DFT results

When Mn2AlGe [P4/mmm] is calculated with DFT-r2SCAN, the bulk elastic modulus is 80 GPa. We ran DFT-r2SCAN on Ba3ZnP3 [P1] (no spin) and found that its crystal density is 4.68 g cm⁻³, its cohesive energy (E_coh) is 3.57 eV per atom and its density of states at the Fermi level is 0.195 per eV per atom. When NiAs2S4 [Fd-3m] is calculated with r2SCAN+rVV10, the calculated band gap is 0.0 eV. We ran r2SCAN+rVV10 on GaNbTe3 [C2/m] and found that its net magnetization is 0.0 Bohr magnetons per atom. When Sn3BN5 [Pnma] is calculated with DFT-r2SCAN, the net magnetization is 0.0 Bohr magnetons per atom. When Ba2MnAlN3 [P1] is calculated with DFT-r2SCAN, the net magnetization is 0.1 Bohr magnetons per atom. We ran r2SCAN+U on NiVO3 [Cc] and found that its calculated band gap is 0.9 eV. We ran r2SCAN+rVV10 on the (110) surface of ordered TlSe0.5S0.5 [P4/mbm] and found that its ionization energy is 4.8 eV. We ran DFT-r2SCAN on ScTiN2 [R-3m] and found that its enthalpy of formation is -2.1 eV per atom. We ran r2SCAN+rVV10 on OsSe6 [P21] and found that its crystal density is 6.58 g cm⁻³, its energy relative to competing phases is 48 meV atom⁻¹ and its cohesive energy (E_coh) is 3.62 eV per atom. When Th2W2O7 [Fd-3m] is calculated with r2SCAN+U, the net magnetization is 0.0 Bohr magnetons per atom. When CaPbO3 (calcium metaplumbate) [R3c] is calculated with DD-r2SCANH with spin-orbit coupling, the calculated band gap is 2.4 eV.